Simulation summary

AuZn5 (space group P21/m), -1.5% biaxial strain in the (010) plane by r2SCAN -> V/N 14.7 Å^3/atom
BiAs5Se6Te3 (space group P3m1, No. 156) by MACE-MPA-0+D3(BJ) (machine-learned potential) -> V/N 25.0 Å^3/atom